Simulation summary

According to Meep, on PBEsol, Hf₃ZrC₄ [No. 221] (gap: HSE06, wavelength: 248, period: 100, width: 30, height: 150) has a WGP extinction ratio at 248 nm of 38.0 dB and a 248 nm transmittance as a wire-grid polarizer of 43 %.

According to Meep, on r2SCAN, Fe₂Co₂Ge [No. 166] has a WGP extinction ratio at 248 nm of 25.5 dB and a 248 nm transmittance as a wire-grid polarizer of 44 %.